Crystal, Space group, Method, Volume [Å³ per atom]
Cs2NaSbBr6, No. 225, DFT (r2SCAN), 37
lithium indium aluminum selenide (Li2InAlSe4), No. 121, r2SCAN+D3(BJ)-ATM, 24